DFT results

Within r²SCAN, Ba3Rh4Si16 (I4/mmm) is found to have a number of electrons in occupied 5p states per Ba atom of 5.9, a normalized first moment of the occupied Ba 5p projected density of states about EF of -13.25 eV, a number of electrons in occupied 4d states per Rh atom of 8.5, a normalized first moment of the occupied Rh 4d projected density of states about EF of -3.40 eV, a number of electrons in occupied 3p states per Si atom of 2.8 and a normalized first moment of the occupied Si 3p projected density of states about EF of -3.71 eV.
La2Au12Si7 (P-3) was studied in r²SCAN, where its number of electrons in occupied 3p states per Si atom equals 3.0 and its normalized first moment of the occupied Si 3p projected density of states about EF equals -4.19 eV.
NiMnO2(OH) (Cmc21) was studied in r²SCAN+U, where its number of electrons in occupied 3d states per Ni atom equals 8.2, its band center ε_3d − E_VBM of occupied Ni states equals -3.05 eV, its number of electrons in occupied 3d states per Mn atom equals 4.9, its band center ε_3d − E_VBM of occupied Mn states equals -3.26 eV, its number of electrons in occupied 2p states per O atom equals 5.1 and its band center ε_2p − E_VBM of occupied O states equals -3.57 eV.
Within r²SCAN+rVV10, CaAu2BiSb (P21/m) is found to have a number of electrons in occupied 5d states per Au atom of 9.7, a normalized first moment of the occupied Au 5d projected density of states about EF of -5.10 eV, a number of electrons in occupied 6s states per Bi atom of 1.9, a normalized first moment of the occupied Bi 6s projected density of states about EF of -11.24 eV, a number of electrons in occupied 6p states per Bi atom of 3.5 and a normalized first moment of the occupied Bi 6p projected density of states about EF of -3.17 eV.
Ba3Ni4Ga2 (C2/m) was studied in r²SCAN, where its number of electrons in occupied 4p states per Ga atom equals 2.9 and its normalized first moment of the occupied Ga 4p projected density of states about EF equals -2.50 eV.
Sc3Pd4Al4 (Immm) was studied in r²SCAN, where its number of electrons in occupied 3d states per Sc atom equals 1.7, its normalized first moment of the occupied Sc 3d projected density of states about EF equals -1.98 eV, its number of electrons in occupied 4d states per Pd atom equals 9.3, its normalized first moment of the occupied Pd 4d projected density of states about EF equals -3.84 eV, its number of electrons in occupied 3p states per Al atom equals 2.4 and its normalized first moment of the occupied Al 3p projected density of states about EF equals -3.10 eV.
PdInSn3 (C2/m) was studied in r²SCAN, where its number of electrons in occupied 5s states per Sn atom equals 1.6, its normalized first moment of the occupied Sn 5s projected density of states about EF equals -6.90 eV, its number of electrons in occupied 5p states per Sn atom equals 2.4 and its normalized first moment of the occupied Sn 5p projected density of states about EF equals -3.29 eV.
Within r²SCAN+rVV10, VMoTe4 (P-6m2) is found to have a number of electrons in occupied 5p states per Te atom of 4.2 and a band center ε_5p − E_VBM of occupied Te states of -2.97 eV.